DD-r2SCAN predicts that the Te_O defect in baddeleyite-type hafnium oxide (on the O site with 4 Hf neighbours at a mean 2.20 Å, net spin 0 μB at charge +4 and 1 μB at charge +3) (remark: it has rearranged away from the named sites; one charge is never the lowest (negative U); an unsure charge correction; from an extrapolated curve; such barriers missed their lab check, and real ones can be far lower) has a classical e⁻ capture barrier (CCD curve crossing, q_initial = +4) of 0.96 eV.

DD-r2SCAN gives the v_Ga defect in IGZO (P2/m) (with its cations ordered, net spin 0 μB at charge -1 and 1 μB at charge -2, in a metastable form at charge -1) (remark: one charge is never the lowest (negative U); the same atoms are lower as another defect; a lower electronic state was found; the carrier changes its orbital on the way; such barriers missed their lab check, and real ones can be far lower) a classical hole capture barrier at charge -2 from the configuration coordinate diagram of 0.17 eV and an Eb (Marcus), hole capture, q = -2 of 0.13 eV.